DFT results

Crystal  Space group  System  Functional  E_f [eV]
LiAgAl₂S₄  I4̄, no. 82  point defect V_Al[0] (site 2 of 2), 32-atom cell, from the pure elements  PBEsol  6.21
Sr₂MgRh₄Ge₃  P4̄m2, no. 115  point defect Ge_Rh[0] (site 2 of 3), 30-atom cell, from the pure elements  MACE-MPA-0 (machine-learned potential)  1.65